{"formula": "BiCd2O6As", "sg": "Cmc2_1", "case": "nonmagnetic calculation", "xc": "r2SCAN", "mass density [g/cm^3]": 7.15, "atomization energy per atom [eV per atom]": 3.85}
{"formula": "Ca7SiN6", "sg": "Pbcn", "xc": "r2SCAN", "mass density [g/cm^3]": 3.07, "signed distance to the hull of all other phases (positive above) [meV/atom]": -12, "atomization energy per atom [eV per atom]": 4.59}
{"formula": "ScLuN2", "sg": "R-3m", "xc": "r2SCAN", "mass density [g/cm^3]": 8.35, "signed distance to the hull of all other phases (positive above) [meV/atom]": 22, "atomization energy per atom [eV per atom]": 6.59}
{"formula": "Co2CaP2", "sg": "I4/mmm", "xc": "r2SCAN", "mass density [g/cm^3]": 5.20, "signed distance to the hull of all other phases (positive above) [meV/atom]": -42, "atomization energy per atom [eV per atom]": 4.52, "electronic density of states at the Fermi level N(E_F) [per eV per atom]": 0.44}
{"formula": "Pd5B2", "sg": "C2/c", "xc": "r2SCAN", "mass density [g/cm^3]": 10.56, "signed distance to the hull of all other phases (positive above) [meV/atom]": 8, "atomization energy per atom [eV per atom]": 4.95, "electronic density of states at the Fermi level N(E_F) [per eV per atom]": 0.31, "lab value": "density 10.684 g/cm³ (X-ray)"}
{"formula": "Mg4Sr3Si4", "sg": "Immm", "xc": "r2SCAN", "mass density [g/cm^3]": 3.00, "signed distance to the hull of all other phases (positive above) [meV/atom]": 17, "atomization energy per atom [eV per atom]": 3.23, "electronic density of states at the Fermi level N(E_F) [per eV per atom]": 0.08}
{"formula": "NbSe5", "sg": "Cmcm", "xc": "r²SCAN+D4", "mass density [g/cm^3]": 5.36, "signed distance to the hull of all other phases (positive above) [meV/atom]": 66, "electronic density of states at the Fermi level N(E_F) [per eV per atom]": 0.24}
{"formula": "chalcopyrite MgGeAs2", "xc": "r²SCAN+rVV10", "mass density [g/cm^3]": 4.20, "signed distance to the hull of all other phases (positive above) [meV/atom]": 12, "atomization energy per atom [eV per atom]": 3.35}
{"formula": "Ga4CdAs4Se", "sg": "R3m", "xc": "r²SCAN+rVV10", "mass density [g/cm^3]": 5.44, "signed distance to the hull of all other phases (positive above) [meV/atom]": 23, "atomization energy per atom [eV per atom]": 3.31}
{"formula": "ordered RbTe0.5S0.5", "sg": "Pnma", "xc": "r²SCAN+rVV10", "mass density [g/cm^3]": 3.85, "signed distance to the hull of all other phases (positive above) [meV/atom]": 2, "atomization energy per atom [eV per atom]": 2.89}
{"formula": "Sc4SbS3", "sg": "C2/m", "xc": "r²SCAN+rVV10", "mass density [g/cm^3]": 4.27, "signed distance to the hull of all other phases (positive above) [meV/atom]": 72, "atomization energy per atom [eV per atom]": 5.45, "electronic density of states at the Fermi level N(E_F) [per eV per atom]": 0.48}
{"formula": "Mg2Sn2SbP3", "sg": "C2", "xc": "r²SCAN+rVV10", "mass density [g/cm^3]": 3.87, "signed distance to the hull of all other phases (positive above) [meV/atom]": 55, "atomization energy per atom [eV per atom]": 3.33}